DFT results

Within LAK on r2SCAN geometries, an In atom (neighbours O at 2.12, 2.18, 2.21, 2.25, 2.33 and 2.48 Å; nearest metal Zn at 3.14 Å; 4.6 Å from the defect) at an O vacancy (charge +1; the missing O was bonded to 3 In and 1 Zn; nearest metals In at 2.1 Å, In at 2.3 Å, In at 2.4 Å, Zn at 2.4 Å and Zn at 3.0 Å) in non-crystalline InGaZnO$_{4}$ (remark: not checked against measurements; a learned potential made the glass; it may ionize in a larger cell; the isotropic part lacks core polarization; this form is never the stable one in HSE06) is found to have an isotropic ¹¹⁵In hyperfine coupling of 230 MHz, a principal ¹¹⁵In hyperfine value (smallest in size) of 226 MHz, a principal ¹¹⁵In hyperfine value (middle in size) of 226 MHz and a principal ¹¹⁵In hyperfine value (largest in size) of 239 MHz.